A surface Si atom (bonded to H and 2 Si, and to C of the adsorbate; 1.6 Å below the adsorbate-free surface's top heavy atom) beside reacted C2H4 (inserted into a surface Si-Si bond) on NH2- and H-passivated Si(100)-2×1 (one of each per dimer, NH2 lining one side of the row and H the other) (coverage 0.85 per nm²) was studied in r2SCAN ΔSCF on r2SCAN+rVV10 geometries (remark: other products may be lower), where its Si 2p3/2 BE (vs. E_vac of the adsorbate-free surface, one-point calibration to experiment) equals 103.76 eV, its ΔBE(Si 2p3/2) vs. the substrate peak equals 0.51 eV, its initial-state contribution to the Si 2p3/2 core-level shift relative to the substrate peak equals 0.03 eV and its ΔBE_final(Si 2p3/2) vs. substrate peak equals 0.48 eV.
the splitting of the silicon model compound SiF3-SiH2SiH3 at the Si-Si bond by the F⁻ anion in water (3 further explicit waters, etchant at 1 mol/L, associative path) was studied in ωB97M-V/C-PCM//B3LYP-D4 (remark: this method missed its lab check), where its ΔGPC relative to isolated reactants (T = 25 °C) equals -134.8 kJ/mol.
Cl replacing O neighboring Ga replacing Al in alpha-Al2O3 (charge 0, spin 1/2, about C1 symmetry, nucleus: O with 3 Al at 1.81 to 1.91 Å, 2.47 Å from the atom with the most spin) was studied in DD-PBE0 on HSE06 geometries (remark: this charge is never the stable one; the sign means little, as η is near 1), where its e²qQ/h for ¹⁷O equals 2.76 MHz.
Within r2SCAN+rVV10, the etch step (*O)3Si(OCH3) + HCl(g) → (*O)3SiCl + CH3OH(g) (HCl replacing OCH3) on α-cristobalite SiO2(101) with 4.9 OCH3 per nm² (1.63 nm² cell) is found to have a zero-point energy term ΔZPE in the reaction barrier from the adsorbed state of 0.10 eV, a ZPE correction to ETS (referenced to the separated reactants) of 0.15 eV, a zero-point energy term in the adsorption energy of the pre-reaction complex of 0.06 eV and a zero-point correction ΔE_ZPE to the energy of reaction from isolated reactants to isolated products of 0.08 eV.
Within DD-PBE0 on HSE06 geometries, Sr on Ga's site in β-Ga2O3 in C2/m (charge +1, spin 1, on the Ga site with 6 O at a mean 2.00 Å, about Cs symmetry, nucleus: O with 3 Ga at 1.87 to 2.08 Å, 2.36 Å from the atom with the most spin, mean of 2 alike) (remark: a lower, rearranged state exists) is found to have an isotropic hyperfine interaction with the oxygen-17 nucleus of -35.6 MHz, an axial component of the ¹⁷O hyperfine tensor, (A∥ − A_iso)/2 of -26.8 MHz and a local spin population from Voronoi analysis of 0.326 electrons.
Within HSE06-D3(BJ)//r2SCAN+rVV10, the etch step CHF3(g) → CF2 (near the surface, with no covalent bond to it) + F (on 1 C) + H (on 1 C) (CHF3 breaking its C-F bond) on bare diamond(100)-(2×1) with unbuckled dimers (1.01 nm² cell) (remark: its k-points omit Γ, so the gap may be too wide; r2SCAN+rVV10's magnetism here may be an artefact) is found to have a calculated band gap of the thin slab before the reaction step, including surface states of 2.64 eV, an energy of the highest occupied state of the initial slab, referenced to vacuum of -6.36 eV, a position of the slab's lowest empty level prior to reaction, with the vacuum level set to zero of -3.73 eV and a calculated post-reaction thin-slab bandgap (products adsorbed, surface states included) of 2.69 eV.
Within HSE06, La replacing Hf neighboring P replacing Si in hafnon (HfSiO4) (charge -1, spin 1/2, about C1 symmetry, nucleus: La with 8 O at 2.31 to 2.49 Å, part of the defect, 3.84 Å from the atom with the most spin) (remark: this charge is never the stable one; the isotropic part lacks core polarization) is found to have an isotropic HFCC for lanthanum-139 of 3.40 MHz and an axial component T of the ¹³⁹La A-tensor (A∥ = a_iso + 2T) of 0.40 MHz.
Within r2SCAN+rVV10, Cl diffusion along the coincidence interface of Cu(111) with two sheets of 2H-MoS2 (matched at 19:12 surface cells, rotated by 6.6°, MoS2 strained by -0.2% and -0.2%) (remark: the same calculation in r2SCAN missed its lab check; an idealized interface) is found to have a relative stability of substitutional Cl (energy above the lowest-energy Cl state there) of 0.12 eV and a relative stability of the Cl_Cu–V_Cu pair (energy above the most stable Cl state there) of 0.00 eV.
Within RPBE//rev-vdW-DF2, the dissociation of adsorbed CHOH into adsorbed HCO and H on Mo/Si-terminated tetragonal MoSi2(110) is found to have an activation energy (Ea) relative to the adsorbed reactant state of 0.48 eV.
Ge replacing La neighboring a vacant O site in hexagonal La2O3 in P-3m1, no. 164 (charge 0, spin 1/2, on the O site with 4 La at a mean 2.39 Å, about Cs symmetry, nucleus: La with 7 O at 2.40 to 2.74 Å, 5.59 Å from the atom with the most spin) was studied in HSE06 (remark: this charge is never the stable one; the isotropic part lacks core polarization), where its smallest-magnitude principal value of the HFC tensor A(¹³⁹La) equals 8.73 MHz, its intermediate-magnitude principal value of the HFC tensor A(¹³⁹La) equals 8.95 MHz and its largest-magnitude principal value of the HFC tensor A(¹³⁹La) equals 12.1 MHz.
diffusion of subsurface B toward the Al-terminated Al3Ti(110) surface (1.4 B atoms/nm², from its most stable site 2.15 to 5 Å deep to that up to 2.15 Å deep) was studied in r2SCAN+rVV10 + harmonic transition-state theory on rescaled rev-vdW-DF2 geometries and vibrations (remark: not checked against measurements), where its lg(k/s⁻¹) at 200 °C equals -1.2, its lg(k/s⁻¹) at 300 °C equals 1.2 and its lg(k/s⁻¹) at 400 °C equals 3.0.
K-for-Pd substitution in amorphous Pd80Si20 (mean over sites) was studied in PBEsol on r2SCAN geometries (remark: not checked against measurements; a learned potential made the glass), where its E_f of the substitutional defect relative to bulk K and bulk Pd equals 2.36 eV.